Formula; Symmetry; Method; Result
Bi3Mg2Sr4P; No. 8; PET-OMat-S (machine-learned potential); "Hill shear modulus 18.99 GPa; Hill Young's modulus EH 47.33 GPa; ω_max(Γ) of the simulation cell 241.6 1/cm; mixing enthalpy with respect to Cmc21 Sr2MgBi2 and Cmc21 Sr2MgP2 19.34 meV atom⁻¹; Poisson's ratio (Voigt–Reuss–Hill average) 0.246; polycrystalline longitudinal sound velocity 3.321 km/s"
Ni9PtMn2; No. 164; SevenNet-0 (machine-learned potential); "Hill shear modulus 59.78 GPa; Hill Young's modulus EH 162.9 GPa; single-crystal elastic constant C11 301.0 GPa; single-crystal elastic constant C12 163.5 GPa; single-crystal elastic constant C13 137.2 GPa; single-crystal elastic constant C33 296.6 GPa"